Simulation summary

* bare Ru(0001) surface, reaction HfCl4 → HfCl3* + Cl* at a full inhibitor layer of butylsilane (bound by SiH3(nBu) → SiC4H10* + H2; 6.3 per nm²), less one molecule per cell,, lateral cell area 1.57 nm², under 10 Pa of gas: transition-state theory on r2SCAN+rVV10 (remark: not checked against measurements; from a constrained structure, not a true saddle; the inhibitors move aside, over an unknown barrier; the product can fall back, so it assumes a further step that takes 1 s; the reference layer relaxed to a lower form; the top may be a constrained point on the way into the layer; with estimated vibrations) log10 of the net rate per site in s⁻¹ at 150 °C, ignoring competing reactions -23.7, log10 of the net rate per site in s⁻¹ at 250 °C, ignoring competing reactions -19.4, log10 of the net rate per site in s⁻¹ at 350 °C, ignoring competing reactions -17.8
* H/Si0.5Ge0.5(100)-(2×1) (two H per dimer, one on each atom), reaction Si-H* + Hf(NEtMe)4 → Si-NEtMe* + HfH(NEtMe)3 (Hf(NEtMe)4 = tetrakis(ethylmethylamido)hafnium), lateral cell area 1.22 nm², under 10 Pa of gas: transition-state theory on r2SCAN+rVV10 (remark: this method missed its lab check on sticking probabilities; a lower path may exist; crowded by its periodic images; one random arrangement of the alloy; with estimated vibrations) log10 of the net rate per site in s⁻¹ at 150 °C, ignoring competing reactions -4.7, log10 of the net rate per site in s⁻¹ at 250 °C, ignoring competing reactions -4.3, log10 of the net rate per site in s⁻¹ at 350 °C, ignoring competing reactions -4.0, log10 of the net rate per site in s⁻¹ at 450 °C, ignoring competing reactions -3.8
* bare W(110) surface, reaction HfCp(NMe2)3 → Hf(C5H5)(NMe2)2* + NMe2* (HfCp(NMe2)3 = (cyclopentadienyl)tris(dimethylamido)hafnium) at a full inhibitor layer of butanethiol (bound by BuSH → C4H9S* + ½ H2; 6.1 per nm²), lateral cell area 1.48 nm², under 10 Pa of gas: transition-state theory on optB88-vdW//r2SCAN+rVV10 (remark: not checked against measurements; from a constrained structure, not a true saddle; with estimated vibrations) log10[k(250 °C)/s⁻¹] for the adsorbed precursor state reacting -82.4
* bare Pt(111), tetrakis(dimethylamido)hafnium adsorbed on a full inhibitor layer of acetic acid (bound by AcOH → C2H3O2* + ½ H2; 7.2 per nm²), less one molecule per cell,, 1.67 nm² cell: r2SCAN+rVV10 (remark: not checked against measurements; the inhibitors move aside, over an unknown barrier) energy of molecular adsorption, with negative values meaning bound -1.23 eV
* F-terminated amorphous SiO2 (4.1 F nm⁻²), reaction MoOCl4 → MoOCl3* + Cl* (opening one of the surface's Si-O bonds), lateral cell area 1.45 nm², under 10 Pa of gas: transition-state theory on rev-vdW-DF2//r2SCAN+rVV10 (remark: this method missed its lab check on sticking probabilities; a higher saddle may lie on the way; one patch of a glass that a learned potential made; the slab has a lower form; with estimated vibrations) log10[k(250 °C)/s⁻¹] for the adsorbed precursor state reacting 0.8
* bare WC(0001), ending in W, reaction [C6H6N]* + Ru(tmm)(CO)3 → [C6H6N]Ru(tmm)(CO)2* + CO (Ru(tmm)(CO)3 = tricarbonyl(trimethylenemethane)ruthenium) at a full inhibitor layer of aniline (bound by aniline → C6H6N* + ½ H2; 3.4 per nm²), less one molecule per cell,, 0.88 nm² cell, gas at 10 Pa: transition-state theory on rev-vdW-DF2//r2SCAN+rVV10 (remark: not checked against measurements; from a constrained structure, not a true saddle; the layer has a lower form; with estimated vibrations) log10 of the net rate per site in s⁻¹ at 150 °C, ignoring competing reactions -16.3, log10 of the net rate per site in s⁻¹ at 250 °C, ignoring competing reactions -10.7, log10 of the net rate per site in s⁻¹ at 350 °C, ignoring competing reactions -8.6
* clean (111) face of CoSi2 exposing a Si-Co-Si triple layer, reaction Hf(NMe2)4 → C8H23HfN4* + H* (by C-H scission; Hf(NMe2)4 = tetrakis(dimethylamido)hafnium) at a full inhibitor layer of butanethiol (bound by BuSH → C4H9S* + H*; 3.6 per nm²), less one molecule per cell,, supercell area of 1.10 nm²: r2SCAN+rVV10 (remark: not checked against measurements; other bonds change too) E(adsorbed products) − E(separated reactants) -0.47 eV
* wurtzite-type CoO(0001) surface with a bridging OH coverage of 5.7 nm⁻² (model of the native oxide of Co), reaction O-H* + HfCl4 → O-HfCl3* + HCl at a full inhibitor layer of (dimethylamino)trimethylsilane (bound by SiMe3(NMe2) + H* → SiC3H9* + C2H7N; 2.8 per nm²), less one molecule per cell,, supercell area of 1.40 nm²: optB88-vdW//r2SCAN+rVV10 (remark: not checked against measurements; this method nearly closes the oxide's gap) energy of the separated products relative to the separated reactants -1.76 eV
* a-HfO2 (6.7 OH/nm²), reaction O-H* + LaCp3 → O-La(C5H5)2* + CpH (LaCp3 = tris(cyclopentadienyl)lanthanum) at a full inhibitor layer of aniline (bound by aniline + OH* → C6H6N* + H2O; 4.2 per nm²), supercell area of 1.19 nm²: rev-vdW-DF2//r2SCAN+rVV10 (remark: not checked against measurements; a surface atom is drawn up, over an unknown barrier; one patch of a glass that a learned potential made) E(adsorbed products) − E(separated reactants) 1.12 eV, energy of the separated products relative to the separated reactants 1.54 eV
* amorphous Al2O3 with 7.2 OH per nm², reaction O-H* + InCp → O-In* + CpH (InCp = (cyclopentadienyl)indium) at a full inhibitor layer of aniline (bound by aniline + OH* → C6H6N* + H2O; 4.5 per nm²), less one molecule per cell,, 1.11 nm² cell: r2SCAN+rVV10 (remark: not checked against measurements; one patch of a glass that a learned potential made; the slab has a lower form) transition-state energy relative to the separated reactants 0.55 eV, activation barrier from the adsorbed state 1.00 eV, inhibitor-induced shift in transition-state energy (inhibited minus uninhibited surface, each at its best site) 0.69 eV, E(adsorbed products) − E(separated reactants) -0.75 eV, energy of the separated products relative to the separated reactants -0.35 eV
* bare Cu(100) surface, reaction Ru(tmm)(CO)3 → Ru(tmm)(CO)2* + CO* (Ru(tmm)(CO)3 = tricarbonyl(trimethylenemethane)ruthenium), lateral cell area 1.01 nm², under 10 Pa of gas: transition-state theory on r2SCAN+rVV10 (remark: this method missed its lab check on sticking probabilities; a higher saddle may lie on the way; the adsorbed molecule has a nearly broken bond; the product can fall back, so it assumes a further step that takes 1 s) log10 of the net rate per site in s⁻¹ at 150 °C, ignoring competing reactions 1.1, log10 of the net rate per site in s⁻¹ at 250 °C, ignoring competing reactions 1.0, log10 of the net rate per site in s⁻¹ at 350 °C, ignoring competing reactions 1.0, log10 of the net rate per site in s⁻¹ at 450 °C, ignoring competing reactions 0.9
* hydroxylated monoclinic ZrO2(-111), with 4.5 bridging OH per nm², carrying the product of Ru(C6H6)(chd) → Ru(C6H6)* + chd, reaction Ru(C6H6)* + H2 → RuH(C6H6·H)*, lateral cell area 1.33 nm², under 10 Pa of gas: transition-state theory on optB88-vdW//r2SCAN+rVV10 (remark: not checked against measurements; a lower path may exist; with estimated vibrations) Arrhenius activation energy at 250 °C, relative to the adsorbed state 0.47 eV, log10[k(250 °C)/s⁻¹] for the adsorbed precursor state reacting 7.4, log10 of the forward turnover frequency in s⁻¹ at 250 °C, neglecting the reverse reaction -0.8
* hydroxylated (0001) surface of wurtzite ZnO with 5.6 bridging OH groups per nm², reaction Ru(dmbd)(CO)3 → Ru(dmbd)(CO)2* + CO (Ru(dmbd)(CO)3 = tricarbonyl(2,3-dimethylbutadiene)ruthenium), supercell area of 1.08 nm²: HSE06-D3(BJ)//r2SCAN+rVV10 (remark: not checked against measurements; the polar slab has an unscreened field) E(adsorbed products) − E(separated reactants) 0.01 eV, energy of the separated products relative to the separated reactants 0.16 eV, product desorption energy 0.15 eV
* H-terminated Ge(100)-(2×1), one H per surface dimer atom, reaction Ge-H* + MoOCl4 → Ge-(MoOCl4·H)*, lateral cell area 1.28 nm², under 10 Pa of gas: transition-state theory on rev-vdW-DF2//r2SCAN+rVV10 (remark: this method missed its lab check on sticking probabilities; a higher saddle may lie on the way; an electron probably moves on adsorption; the product can fall back, so it assumes a further step that takes 1 s; with estimated vibrations) log10 of the net rate per site in s⁻¹ at 150 °C, ignoring competing reactions -12.3, log10 of the net rate per site in s⁻¹ at 250 °C, ignoring competing reactions -12.5, log10 of the net rate per site in s⁻¹ at 350 °C, ignoring competing reactions -12.6, log10 of the net rate per site in s⁻¹ at 450 °C, ignoring competing reactions -12.7
* bare Mo(110) surface, reaction MoO2Cl2 → MoO2Cl2* (between the inhibitors) at a full inhibitor layer of hexanethiol (bound by HexSH → C6H13S* + ½ H2; 5.9 per nm²), supercell area of 1.54 nm²: r2SCAN+rVV10 (remark: not checked against measurements; other bonds change too; the inhibitors move aside, over an unknown barrier) E(adsorbed products) − E(separated reactants) -2.88 eV
* Cl-terminated Si(100)-(2×1), one Cl per surface dimer atom, MoCl5 adsorbed, supercell area of 1.18 nm²: optB88-vdW//r2SCAN+rVV10 (remark: not checked against measurements) energy of molecular adsorption, with negative values meaning bound -0.51 eV